Computed values

## trigonal TaNbMo$_{2}$C$_{2}$ (tantalum niobium molybdenum carbide) in P3m1, trigonal
DFT-HSE06 results
remark: doubtful: it includes the strain energy of another functional's geometry
formation energy per atom: -0.4 eV per atom

## SnSiO4 in Cmmm, -1% uniaxial strain along [001]
RS-DDH results
calculated E$_{gap}$: 4.9 eV

## tetragonal BaNiPF in P4/nmm, tetragonal, biaxially strained by +1.6% in the (001) plane
DFT-r2SCAN results
cell volume per atom: 19 Å³ per atom

## ZrCoNiGa in Imm2
PET-OMat-S (machine-learned potential) results
cell volume per atom: 14 Å³ per atom

## Co2Sn3 in P-3m1
DFT (LDA) results
formation energy per atom: 0.1 eV per atom

## tetragonal TiMoVCrC$_{2}$ in P4mm, tetragonal
DFT-r2SCAN results
cell volume per atom: 11 Å³ per atom

## tetragonal intermetallic Ti$_{2}$MoCu in P4/mmm, tetragonal
DFT-HSE06 results
average DOS within approximately ±0.2 eV of the Fermi level: 0.685 states/eV per atom
⟨v$_{F}$⟩: 4.252 10⁵ m/s

## orthorhombic MgCdZn$_{4}$Se$_{2}$Te$_{4}$ in C222, orthorhombic, strained +2.4% in shear between [100] and [010]
DFT-r2SCAN results
frequency of the lowest Γ-point optical mode (negative values denote imaginary frequencies): 43.10 1/cm
average high-frequency dielectric constant: 6.889
zero-frequency electronic refractive index (directional average): 2.625